Calculated properties

Ru2AlP [Cmcm]; hybrid DFT (HSE06); calculated electronic band gap: 0.00 eV
hexagonal IrMg$_3$ [P6$_3$/mmc, No. 194]; DFT (r2SCAN); R(450 nm): 57 %; R(550 nm): 59 %; R(633 nm): 54 %; R(650 nm): 54 %
trigonal HfSc$_2$N$_3$ [P$\bar{3}$m1, No. 164]; DFT (r2SCAN); nearest-neighbour Hf–N distance: 2.24 Å; nearest-neighbour Sc–N distance: 2.24 Å
monoclinic VCa$_2$O$_4$ [P2$_1$/c, No. 14]; r2SCAN+U shifted to the HSE06 gap; long-wavelength index of refraction: 1.92; electronic dielectric constant: 3.67; n at 589 nm: 1.96; long-wavelength Δn: 0.097; optical birefringence at 589 nm: 0.108; V$_d$: 23